DFT results

formula  case  method  remark  nuclear quadrupole coupling constant C_Q of ¹⁷O [MHz]
amorphous In-Zn oxide (In:Zn = 1:3)  O atom (bonded to 1 In and 3 Zn; to 1 In and 4 Zn without the defect; 3.40 Å from the defect) at an O vacancy holding one H (charge -1; as H on metal; the missing O was bonded to 4 Zn; nearest metals Zn at 1.3 Å, Zn at 1.7 Å, Zn at 1.7 Å, Zn at 2.8 Å and In at 3.3 Å)  LAK on r2SCAN geometries  such values missed their lab check; a learned potential made the glass; it may ionize in a larger cell; metals trap two of the electrons, and in HSE06 such forms are almost never as stable as charge +1; includes a lasting rearrangement of the glass  4.95
amorphous oxide with a metal composition of In:Ga:Zn = 4:1:1  O atom (bonded to 2 In and 2 Zn; 2.91 Å from the defect) at interstitial H (charge -1; as a hydroxyl; nearest metals Zn at 2.3 Å, Ga at 2.5 Å, In at 2.5 Å, Zn at 2.7 Å and Ga at 2.8 Å)  HSE06 on r2SCAN geometries  such values missed their lab check; a learned potential made the glass; it may ionize in a larger cell; metals trap two of the electrons, and in HSE06 such forms are almost never as stable as charge +1; the sign means little, as η is near 1  -2.09
amorphous InGaZnO$_4$ (a-InGaZnO$_4$)  O atom (bonded to 1 In, 1 Ga and 2 Zn at 1.85 to 2.23 Å), no defects, quench #4  r2SCAN with semicore states  such values missed their lab check; a learned potential made the glass  2.26
amorphous Ga2O3  O atom (bonded to 3 Ga; 3.22 Å from the defect) at an O vacancy holding one H (charge -1; as H on metal; the missing O was bonded to 3 Ga; nearest metals Ga at 1.5 Å, Ga at 1.7 Å, Ga at 2.2 Å, Ga at 2.9 Å and Ga at 3.4 Å)  LAK on r2SCAN geometries  such values missed their lab check; a learned potential made the glass; metals trap two of the electrons, and in HSE06 such forms are almost never as stable as charge +1; includes a lasting rearrangement of the glass  5.79